a-InZnO (In:Zn = 1:2), Zn atom (neighbours O at 1.89, 1.96, 1.99 and 2.00 Å; nearest metal Zn at 2.92 Å; 2.22 Å from the defect) at an O vacancy (charge +2; the missing O was bonded to 2 In and 2 Zn; nearest metals Zn at 2.2 Å, In at 2.5 Å, In at 2.6 Å, Zn at 2.7 Å and Zn at 3.1 Å) by r2SCAN (remark: such values missed their lab check; a learned potential made the glass) -> ⁶⁷Zn quadrupolar coupling constant C_Q 22.2 MHz, EFG asymmetry parameter η 0.57
a-InZnO (In:Zn = 1:3), Zn atom (bonded to 4 O; 2.64 Å from the defect) at an O vacancy (charge 0; the missing O was bonded to 2 In and 1 Zn; nearest metals In at 2.0 Å, In at 2.1 Å, Zn at 2.6 Å, Zn at 2.8 Å and Zn at 3.4 Å) by r2SCAN (remark: such values missed their lab check; a learned potential made the glass; it may ionize in a larger cell) -> ⁶⁷Zn quadrupolar coupling constant C_Q 32.1 MHz, EFG asymmetry parameter η 0.21
a-GaZnO (Ga:Zn = 1:2), Zn atom (bonded to 4 O at 1.91 to 2.02 Å), melt-quench model no. 6, without defects by r2SCAN (remark: such values missed their lab check; a learned potential made the glass) -> ⁶⁷Zn quadrupolar coupling constant C_Q 15.6 MHz, EFG asymmetry parameter η 0.68
a-GaZnO (Ga:Zn = 1:1), Zn atom (bonded to 4 O; to 5 O without the defect; 2.70 Å from the defect) at an O vacancy (charge +2; the missing O was bonded to 1 Ga and 3 Zn; nearest metals Ga at 2.2 Å, Zn at 2.7 Å, Zn at 2.8 Å, Zn at 2.8 Å and Zn at 3.1 Å) by HSE06 on r2SCAN geometries (remark: such values missed their lab check; a learned potential made the glass; includes a lasting rearrangement of the glass) -> ⁶⁷Zn quadrupolar coupling constant C_Q -17.4 MHz
a-InGaZnO (In:Ga:Zn = 1:2:1), Zn atom (bonded to 5 O; 2.80 Å from the defect) at interstitial H (charge +1; as a hydroxyl; nearest metals Ga at 2.4 Å, Ga at 2.8 Å, Ga at 2.8 Å, Zn at 2.8 Å and Ga at 2.9 Å) by LAK on r2SCAN geometries (remark: such values missed their lab check; a learned potential made the glass; includes a lasting rearrangement of the glass; the sign means little, as η is near 1) -> ⁶⁷Zn quadrupolar coupling constant C_Q 7.5 MHz
a-InGaZnO (In:Ga:Zn = 2:1:3), Zn atom (bonded to 4 O; to 5 O without the defect; 3.26 Å from the defect) at interstitial H (charge -1; as H on metal; nearest metals Zn at 1.7 Å, In at 1.8 Å, Zn at 2.7 Å, Zn at 2.8 Å and Zn at 3.0 Å) by HSE06 on r2SCAN geometries (remark: such values missed their lab check; a learned potential made the glass; usually not the lowest form at this charge; includes a lasting rearrangement of the glass; the sign means little, as η is near 1) -> ⁶⁷Zn quadrupolar coupling constant C_Q 27.6 MHz
amorphous In-Zn oxide (In:Zn = 1:5), Zn atom (bonded to 3 O; to 4 O without the defect; 1.70 Å from the defect) at an O vacancy (charge 0; the missing O was bonded to 1 In and 3 Zn; nearest metals Zn at 1.7 Å, Zn at 1.7 Å, Zn at 1.7 Å, In at 2.5 Å and In at 3.4 Å) by LAK on r2SCAN geometries (remark: such values missed their lab check; a learned potential made the glass) -> ⁶⁷Zn quadrupolar coupling constant C_Q 19.6 MHz
a-InGaZnO (In:Ga:Zn = 1:1:4), Zn atom (bonded to 3 O and 1 H; to 4 O without the defect; 2.00 Å from the defect) at an O vacancy holding two H (charge +2; as one H on metal and a hydroxyl; the missing O was bonded to 2 In and 2 Zn; nearest metals In at 1.9 Å, Zn at 2.1 Å, Zn at 2.2 Å, Ga at 3.1 Å and In at 3.2 Å) by HSE06 on r2SCAN geometries (remark: such values missed their lab check; a learned potential made the glass) -> ⁶⁷Zn quadrupolar coupling constant C_Q 38.0 MHz
amorphous InGaZnO4 (cooled at 270 K/ps), Zn atom (bonded to 4 O and 1 H; to 4 O without the defect; 2.21 Å from the defect) at an O vacancy holding one H (charge -1; as H on metal; the missing O was bonded to 1 In, 1 Ga and 2 Zn; nearest metals Ga at 1.7 Å, Zn at 1.9 Å, In at 2.1 Å, Zn at 2.2 Å and Zn at 3.4 Å) by HSE06 on r2SCAN geometries (remark: such values missed their lab check; a learned potential made the glass; metals trap two of the electrons, and in HSE06 such forms are almost never as stable as charge +1) -> ⁶⁷Zn quadrupolar coupling constant C_Q 20.4 MHz
a-InGaZnO (In:Ga:Zn = 2:3:1), Zn atom (bonded to 5 O; 3.80 Å from the defect) at an O vacancy holding two H (charge 0; as two H on metals; the missing O was bonded to 1 In and 2 Ga; nearest metals Ga at 2.0 Å, In at 2.1 Å, Ga at 2.5 Å, In at 3.0 Å and Ga at 3.4 Å) by LAK on r2SCAN geometries (remark: such values missed their lab check; a learned potential made the glass) -> ⁶⁷Zn quadrupolar coupling constant C_Q 19.4 MHz
a-InZnO (In:Zn = 2:1), Zn atom (bonded to 4 O; 2.47 Å from the defect) (the lower in coupling of 2 such) at interstitial H (charge -1; as a hydroxyl; nearest metals Zn at 2.4 Å, Zn at 2.5 Å, Zn at 2.5 Å, Zn at 2.6 Å and In at 3.0 Å) by LAK on r2SCAN geometries (remark: such values missed their lab check; a learned potential made the glass; it may ionize in a larger cell; metals trap two of the electrons, and in HSE06 such forms are almost never as stable as charge +1) -> ⁶⁷Zn quadrupolar coupling constant C_Q -10.4 MHz
a-InZnO (In:Zn = 5:1), Zn atom (bonded to 5 O at 2.03 to 2.20 Å), melt-quench model no. 3, without defects by HSE06 on r2SCAN geometries (remark: such values missed their lab check; a learned potential made the glass) -> ⁶⁷Zn quadrupolar coupling constant C_Q 18.4 MHz
amorphous In-Ga-Zn oxide (In:Ga:Zn = 3:1:1), Zn atom (bonded to 3 O; to 4 O without the defect; 1.79 Å from the defect) at an O vacancy (charge 0; the missing O was bonded to 2 In and 2 Zn; nearest metals Zn at 1.6 Å, Zn at 1.8 Å, In at 1.8 Å, In at 2.5 Å and Zn at 3.7 Å) by LAK on r2SCAN geometries (remark: such values missed their lab check; a learned potential made the glass) -> ⁶⁷Zn quadrupolar coupling constant C_Q 19.5 MHz
a-InGaZnO (In:Ga:Zn = 4:2:3), Zn atom (bonded to 4 O; 3.62 Å from the defect) at an O vacancy holding one H (charge -1; as H on metal; the missing O was bonded to 2 In and 1 Ga; nearest metals In at 1.8 Å, In at 1.8 Å, Ga at 2.1 Å, In at 3.1 Å and Ga at 3.2 Å) by r2SCAN (remark: such values missed their lab check; a learned potential made the glass; it may ionize in a larger cell; metals trap two of the electrons, and in HSE06 such forms are almost never as stable as charge +1) -> ⁶⁷Zn quadrupolar coupling constant C_Q -18.0 MHz, EFG asymmetry parameter η 0.59
a-InZnO (In:Zn = 1:1), Zn atom (bonded to 6 O; 3.80 Å from the defect) at an O vacancy holding one H (charge +1; as H on metal; the missing O was bonded to 1 In and 3 Zn; nearest metals Zn at 2.0 Å, In at 2.2 Å, Zn at 2.3 Å, In at 3.0 Å and Zn at 3.1 Å) by LAK on r2SCAN geometries (remark: such values missed their lab check; a learned potential made the glass; includes a lasting rearrangement of the glass) -> ⁶⁷Zn quadrupolar coupling constant C_Q 9.1 MHz
a-GaZnO (Ga:Zn = 2:1), Zn atom (bonded to 4 O; 3.73 Å from the defect) at an O vacancy with one H 2.3 Å away (charge -1; as H on metal; the missing O was bonded to 2 Ga and 1 Zn; the metals nearest to the vacant site are Zn at 1.2 Å, Ga at 1.7 Å, Ga at 2.5 Å, Ga at 3.0 Å and Ga at 3.1 Å) by HSE06 on r2SCAN geometries (remark: such values missed their lab check; a learned potential made the glass; metals trap two of the electrons) -> ⁶⁷Zn quadrupolar coupling constant C_Q 24.8 MHz